First-principles data

B2GP-PLYP-D3(BJ)//ωB97X-D3(BJ) run on gas-phase ion-pair formation e⁻ + GeHMeCl2 → GeHCl2⁻ + CH3⁺ + e⁻ (remark: not checked against measurements) finished: thermodynamic threshold energy at 0 K = 10.16 eV
a collision-limit estimate on r2SCAN-D4//PBE0-D3(BJ) run on gas-phase reaction Sn(SiMe3)4 → Sn(SiMe3)3 + SiMe3 (remark: not checked against measurements) finished: log10 of an upper bound on the high-pressure rate constant in s⁻¹ at 200 °C = -7.5, log10 of an upper bound on the high-pressure rate constant in s⁻¹ at 300 °C = -2.5, log10 of an upper bound on the high-pressure rate constant in s⁻¹ at 400 °C = 1.0
r2SCAN+rVV10 run on amorphous Si44N62H26 (a model of SiN:H at 20 at.% H concentration), reaction Si-H + HF → Si-F + H2 of one molecule with one Si-H bond, at one 1.47 Å bond picked as typical, with the attacked Si bonded to H at 1.47, N at 1.74, N at 1.75 and N at 1.77 Å, and the leaving H to 1 Si (remark: not checked against measurements; the glass is a bond-switching model) finished: pre-reactive complex energy relative to the separated reactants (free molecule and empty glass) = -0.79 eV
r2SCAN+rVV10 run on bromine-doped 2H-MoSe2 (P63/mmc) at a doping level of 5.0×10²⁰ atoms/cm³ (1.56% Se-site substitution), bulk layered crystal, periodic array of neutral dopants, at the undoped r2SCAN+rVV10 lattice (remark: not checked against measurements; rough, as the carriers share unlike valleys) finished: mean lattice strain Δa/a on cell relaxation = -0.030 %, fractional change in the c lattice constant if the supercell were relaxed = -0.063 %, relative linear expansion perpendicular to c expected on cell optimization = -0.014 %, relative change in lattice parameter per unit dopant concentration = -0.59 Å^3, calculated lattice-strain component of ΔE_g upon doping = -0.003 eV
PBEsol (partly with r2SCAN force constants) + T-matrix and Boltzmann transport run on 3C-SiC, interstitial Ta atom (Ta_i), charge +3, no free-carrier scattering (remark: the same calculation in r2SCAN missed its lab check on dopants that give free carriers; the defect's scattering is probably a little low; may not be converged in the phonon mesh; from a small supercell, whose images affect the defect strongly; rough, as a distortion around the defect is nearly unstable) finished: defect density threshold for 10% suppression of κ_ph at T = 300 K = 9.8e+17 cm^-3, defect density threshold for 50% suppression of κ_ph at T = 300 K = 1.7e+19 cm^-3
LDA on r2SCAN+rVV10 geometries run on (001)-oriented SrRuO3/P4mm-PbTiO3/SrRuO3 heterostructure with SrO-terminated electrodes under short-circuit boundary conditions, 17 cation planes thick, ending in TiO2, cubic perovskite SrRuO3 strained to fit the film, abrupt single-domain model, with Sn in place of all the outermost cations at its top interface, at the top electrode (remark: the same calculation in r2SCAN+rVV10 missed its lab check; sensitive to spin; a band edge is near the Fermi level in r2SCAN+rVV10, so carriers may spill into the film; carriers spilled into the film in r2SCAN+rVV10, so barriers and fields reflect a pinned band edge, not the interface; includes any change in the interface's bonding) finished: Φ_n(P away from electrode) − Φ_n(P toward electrode) = 1.14 eV
r2SCAN+rVV10 run on otherwise H-covered Ge(110), band of the bend of GeH bonded to three Ge (2 modes per cell) at the reacting site before the step AsH3(g) → AsH2* + H* (at two bonded surface atoms (bare Ge and bare Ge)), 1.4 nm² cell finished: harmonic vibrational frequency (intensity-weighted average) = 578 cm^-1, harmonic vibrational frequency upon H-to-D isotopic substitution = 412 cm^-1
HSE06 ΔSCF on r2SCAN geometries run on monoclinic ZrO2 [P21/c, no. 14], C–Si complex (CO–SiZr), charge -2, on the O site with 4 Zr at 2.15 to 2.27 Å, atom: C with 1 Si at 1.81 Å and 3 Zr at 2.24 to 2.25 Å, part of the defect (remark: such values missed their lab check) finished: C 1s core-level binding energy shift relative to interstitial C in charge state +4 = -11.95 eV
r2SCAN+rVV10 run on 180° domain boundary on (11-20) in wurtzite GaN, the armchair inversion boundary, at -4% biaxial strain across the polar axis finished: d_mean(Ga) inside a domain = 1.906 Å, average bond length of Ga at the domain wall = 1.896 Å, mean bond length l_av of Ga at the top of the barrier to domain-wall motion = 1.891 Å
transition-state theory on r2SCAN+rVV10 run on bare Ru(0001) slab, reaction SiH3(NiPr2) → SiH3* + NiPr2* (SiH3(NiPr2) = (diisopropylamino)silane), 1.01 nm² cell, gas at 10 Pa (remark: this method missed its lab check on sticking probabilities; a lower, reacted state exists; other bonds change too; with estimated vibrations) finished: base-10 logarithm of the per-site net rate in s⁻¹ at 150 °C, assuming no competing reactions = 4.3, base-10 logarithm of the per-site net rate in s⁻¹ at 250 °C, assuming no competing reactions = 4.3, base-10 logarithm of the per-site net rate in s⁻¹ at 350 °C, assuming no competing reactions = 4.3, base-10 logarithm of the per-site net rate in s⁻¹ at 450 °C, assuming no competing reactions = 4.2
HSE run on β-Ga2O3 [C2/m], P on O's site, charge +2, spin 1/2, on the O site with 3 Ga at a mean 1.91 Å, about C1 symmetry, nucleus: O with 1 P at 1.64 Å and 2 Ga at 1.95 to 2.23 Å, 1.64 Å from the atom with the most spin (remark: this charge is never the stable one) finished: ¹⁷O A-tensor eigenvalue of smallest magnitude = 4.40 MHz, intermediate-magnitude principal value of the ¹⁷O hyperfine tensor = 4.88 MHz, oxygen-17 hyperfine interaction tensor eigenvalue farthest from zero = -43.8 MHz, core spin-polarisation contribution to A_iso(¹⁷O) = 13.3 MHz
rev-vdW-DF2 with HSE06 band edges run on diamond cubic Si [Fd-3m, no. 227], interstitial P atom (P_i), with the pure elements as reservoirs (remark: a lower state may be missing; not checked against measurements) finished: defect formation enthalpy with the Fermi energy at midgap = 3.09 eV, thermodynamically stable charge state at E_F = E_VBM + E_g/2 = 1 e
B2GP-PLYP-D3(BJ)//ωB97X-D3(BJ) run on vapor-phase elimination of atomic Cl from SiHF2Cl to give SiHF2 (remark: not checked against measurements) finished: bond cleavage energy at 0 K = 4.93 eV
ωB97M-V//ωB97X-D3(BJ) run on gas-phase dissociative ionization e⁻ + Nb(NEt2)2 → Nb(NEt2)⁺ (rearranged) + NEt2 + 2 e⁻ (remark: not checked against measurements) finished: thermodynamic threshold energy at 0 K = 9.22 eV
rev-vdW-DF2 run on single germanium atom substituted into the palladium lattice 2.3 Å beneath the (111) face (remark: this method missed its lab check on pure metals) finished: substitutional energy of Ge at the Pd site (μ_Ge and μ_Pd from the pure solids) = -1.73 eV, solute segregation energy (zero at the corresponding site 4.5 Å deep, negative where this site is more stable) = -0.06 eV
B2GP-PLYP-D3(BJ)//ωB97X-D3(BJ) run on dissociation of an isolated RuH2(PF3)4 molecule into RuH(PF3)4 and H⁻ upon capture of a free electron (remark: not checked against measurements) finished: thermodynamic threshold energy at 0 K = 2.60 eV
ωB97M-V//r2SCAN+rVV10 run on SiOCH, modeled as methylated amorphous SiO2 with 2.8 Si-CH3 and 1.4 OH per nm², reaction O-H* + SnCl4 → O-SnCl3* + HCl, 1.45 nm² cell (remark: not checked against measurements; one patch of a glass that a learned potential made; the slab may have a lower form) finished: energy of the adsorbed products relative to the separated reactants = -0.07 eV, ΔE_rxn (separated reactants → separated products) = 0.24 eV, energy required to desorb the gaseous product = 0.31 eV
r²SCAN run on non-crystalline In–Ga–Zn oxide with [In]:[Ga]:[Zn] = 1:2:1, O atom (bonded to 2 Ga and 2 Zn; 3.03 Å from the defect) at an O vacancy (charge 0; the missing O was bonded to 3 Ga; nearest metals Ga at 1.6 Å, Ga at 1.6 Å, Ga at 2.4 Å, Ga at 3.2 Å and Zn at 3.4 Å) (remark: not checked against measurements; a learned potential made the glass; with the core hole its sign may differ) finished: O 1s binding energy shift without final-state effects, relative to the O average in the defect-free film = 0.26 eV, initial-state O 1s core-level shift (CLS) from the same atom's binding energy in the pristine structure = 0.01 eV
transition-state theory on HSE06-D3(BJ)//r2SCAN+rVV10 run on clean Si(001)-2×1 with one Sb atom just underneath the site, reaction SiH4(g) → SiH3* + H* (dissociative adsorption) at the two atoms of one dimer (bare Si and bare Si), 2.36 nm² cell (remark: r2SCAN+rVV10 missed its lab check on barriers; a barrierless path may exist; its electronic state is in doubt) finished: log rate (base 10, s⁻¹ per free site) with the gas at 1 Torr as the initial state, at 400 °C = 2.7, log rate (base 10, s⁻¹ per free site) with the gas at 1 Torr as the initial state, at 600 °C = 2.8, log rate (base 10, s⁻¹ per free site) with the gas at 1 Torr as the initial state, at 800 °C = 2.9, log rate (base 10, s⁻¹ per free site) with the gas at 1 Torr as the initial state, at 1000 °C = 3.0, log10 of the surface reaction rate constant in s⁻¹, starting from the adsorbed state, at 400 °C = 9.3, log10 of the surface reaction rate constant in s⁻¹, starting from the adsorbed state, at 600 °C = 9.9
HSE run on diamond (C), substitutional Te (TeC), charge -1, 1 unpaired electron, Te relaxed off the site (remark: from a small supercell, whose images affect the defect strongly) finished: minimum principal value of the onsite force-constant tensor Φ_ii of the tellurium atom = 35.6 eV/Å², middle eigenvalue of the on-site force-constant matrix of Te = 47.0 eV/Å², on-site IFC of Te (stiffest axis) = 59.8 eV/Å²
CCSD(T)//PBE0-D3(BJ) run on gas-phase reaction GaMe2(GeH3) → GaMe2 + GeH3 (remark: not checked against measurements) finished: DH_298 (bond dissociation enthalpy) = 287.4 kJ mol⁻¹
optB88-vdW//rev-vdW-DF2 run on reaction cyclo[CH(SiH3)CHCHCHCH]* → (Cp)* + SiH3* on Sc/Si-terminated ScSi(010) (axes c < a < b) (remark: not checked against measurements; the program warned about an electronic state) finished: reaction energy E_rxn, non-interacting separate adsorbates = -0.87 eV
HSE06 on r2SCAN+rVV10 geometries run on freestanding anatase (I41/amd) TiO2 (101) slab with 4 cation layers, 2×1 cell, with 2 × (O replaced by NH) on each face per 39 Å² cell (remark: not checked against measurements; sensitive to the arrangement of H; the k-mesh can miss a band edge) finished: ionization energy averaged over both surfaces = 6.79 eV, mean electron affinity of the two faces = 3.35 eV, calculated E_gap (counting any surface states) = 3.43 eV
r2SCAN+rVV10 run on sp²-bonded a-BN, one Kr atom, at one cell's lowest site, centred 2.76 Å from the nearest atom of the undisturbed glass, closest contact Kr to N 3.01 Å (remark: not checked against measurements; the glass is a bond-switching model) finished: binding energy of the dissolved species in the host (free gas as zero, negative if bound) = 0.28 eV, change in zero-point energy on dissolution = 0.02 eV
HSE06//r2SCAN+rVV10 run on initially clean AlN(10-10) with 9.7 adsorbed HCl molecules per nm², reaction HCl(g) → HCl(surface, split or whole), 0.93 nm² cell (remark: not checked against measurements; a rebuilt layer, which a real surface needn't reach) finished: average ΔE of reaction over the coverage range from zero to the present coverage = -2.07 eV, ΔE_r averaged over the coverage interval starting at 6.5 nm⁻² and ending at this coverage = -0.25 eV
GGA-PBEsol run on wurtzite AlN co-doped with Zn (16.7% of cation sites) and V (8.33% of cation sites), stress-free, one quasi-random Al36Zn8V4N48 cell (remark: the same calculation in r2SCAN+rVV10 missed its lab check; the gap is narrow, which makes responses unsure) finished: ordinary component of the high-frequency dielectric tensor, E ⊥ c = 5.77, high-frequency relative permittivity ε_∞ along c = 6.22
a collision-limit estimate on r2SCAN-D4//PBE0-D3(BJ) run on gas-phase reaction NiCp(allyl) → NiCp + allyl (remark: not checked against measurements) finished: log10 of an upper bound on the high-pressure rate constant in s⁻¹ at 200 °C = -17.9, log10 of an upper bound on the high-pressure rate constant in s⁻¹ at 300 °C = -11.2, log10 of an upper bound on the high-pressure rate constant in s⁻¹ at 400 °C = -6.6
transition-state theory on ωB97M-V//r2SCAN+rVV10 run on β-Si3N4(0001) with mixed NH2 (6.0 per nm²) and NH (6.0 per nm²) termination, reaction Mo(CO)6 → Mo(CO)5* + CO (neutral ligand's displacement), 1.50 nm² cell (remark: not checked against measurements) finished: log10 of the surface reaction rate constant in s⁻¹, starting from the adsorbed state, at 300 °C = 0.7, log10 of the surface reaction rate constant in s⁻¹, starting from the adsorbed state, at 400 °C = 2.4
r2SCAN+rVV10//rev-vdW-DF2 run on reaction Ti(N(CH3)2)2Cl2* + SiI3* → Ti(N(CH3)2)2Cl* + SiClI3* on Si-terminated C54-TiSi2(111) (remark: this method puts whole depositions too far uphill) finished: reaction energy E_rxn, non-interacting separate adsorbates = 1.44 eV
HSE run on oxygen vacancy (V_O) close to the interface between amorphous HfO2 and amorphous InGaZnO4, 5.6 Å into the amorphous HfO2 from interface 2, at a site bonded to 3 Hf (remark: one site in one model; the defect moves or rebonds away from this site) finished: net spin polarization N↑ − N↓ in charge state +2 = 0.00 μ_B, shortest Hf···Hf separation across the vacancy, charge state +2 = 3.44 Å
r2SCAN ΔSCF on r2SCAN+rVV10 geometries run on bare TiN(100) surface, surface Ti atom (bonded to 5 N, and to Cl of the adsorbate; 0.1 Å above the adsorbate-free surface's top heavy atom) beside the adsorbed product of the step HfCl4 → HfCl3* + Cl*, coverage 0.86 per nm² (remark: its lab check passed, but had no case like this; the program warned about the relaxation's electronic state; the product may have lower forms) finished: ΔBE(Ti 2p3/2) vs. the substrate peak = 0.53 eV, Ti 2p3/2 XPS shift due to initial-state effects, measured from the substrate's own peak = 0.58 eV, screening component of the substrate-referenced titanium 2p3/2 binding-energy shift = -0.05 eV
RPBE//rev-vdW-DF2 run on reaction RuH2(PF3)4(g) + 1/2 [Al(N(CH3)2)3]2(g) → RuAl(s) + 3/2 HN(CH3)2(g) + 4 PF3(g) + 3/2 CH3NCH2(g) + H2(g) (remark: this method missed its lab check, putting depositions too far uphill) finished: electronic energy of reaction = 2.63 eV, Gibbs reaction energy at 200 °C, all gases at 1 bar each = -2.74 eV, Gibbs reaction energy at 300 °C, all gases at 1 bar each = -3.76 eV, Gibbs reaction energy at 400 °C, all gases at 1 bar each = -4.77 eV